We ran PBE+D3(BJ) on In2Ga2S3Se [#156] and found that its heat of formation is -0.58 eV per atom.
We ran rev-vdW-DF2 on In3B3N5P [#187] and found that its heat of formation is 0.84 eV per atom.
We ran DFT-PBEsol on Hf2ZrTiO8 [#65] and found that its heat of formation is -3.43 eV per atom.
We ran DFT-PBEsol on LiRhPtBi [#216] and found that its heat of formation is -0.20 eV per atom.